Simulation summary

According to transition-state theory on HSE06-D3(BJ)//r2SCAN+rVV10, the reaction O-H* + Ru(EtCp)2 → O-Ru(EtCp)* + EtCpH (Ru(EtCp)2 = bis(ethylcyclopentadienyl)ruthenium) at a full inhibitor layer of phenylphosphonic acid (bound by PhPO3H2 + OH* → PC6H6O3* + H2O; 3.4 per nm²), less one molecule per cell, on amorphous SiO2 with 4.1 OH per nm² (1.45 nm² cell, gas at 10 Pa) (remark: not checked against measurements; from a constrained structure, not a true saddle; one patch of a glass that a learned potential made; the separated products may be too high; the slab has a lower form; with estimated vibrations) has a log10 of the site-normalized net reaction rate in s⁻¹ at 150 °C, with competing channels neglected of -25.3, a log10 of the site-normalized net reaction rate in s⁻¹ at 250 °C, with competing channels neglected of -21.1 and a log10 of the site-normalized net reaction rate in s⁻¹ at 350 °C, with competing channels neglected of -18.3. According to transition-state theory on r2SCAN+rVV10, the reaction MoO2Cl2 → MoOCl2* + O* at a full inhibitor layer of CF3C2H4SH (bound by CF3C2H4SH → C3H4SF3* + ½ H2; 5.9 per nm²) on bare molybdenum(110) (lateral cell area 1.54 nm², under 10 Pa of gas) (remark: not checked against measurements; from a constrained structure, not a true saddle; the final products' energy is unknown; the top may be a constrained point on the way into the layer; with estimated vibrations) has a log10 of the site-normalized net reaction rate in s⁻¹ at 250 °C, with competing channels neglected of -35.9, a log10 of the site-normalized net reaction rate in s⁻¹ at 400 °C, with competing channels neglected of -28.1 and a log10 of the site-normalized net reaction rate in s⁻¹ at 550 °C, with competing channels neglected of -23.1.